According to PET-OMAD-S (machine-learned potential), Cu2BiScSe4 [Amm2] has a formation energy per atom of -0.55 eV per atom.

According to PET-OMat-S (machine-learned potential), trigonal Hf1 Mo1 S2 Te2 [P3m1] (remark: doubtful: it includes the strain energy of another functional's geometry) has a formation energy per atom of -0.72 eV per atom.

According to r2SCAN, tetragonal Pb4 S2 Sn1 Te3 [I4mm] (-0.8% equibiaxial strain in (001)) has a volume per atom of 31.2 A^3/atom.

At the PBEsol level, hexagonal Co11 Ir1 [P-62m] shows a density of electronic states g(E) within roughly 0.4 eV on either side of the Fermi level of 1.029 states/eV per atom, a degree of spin polarisation around E_F of -36.45 % and a maximum atom-resolved spin moment of 1.742 Bohr magnetons.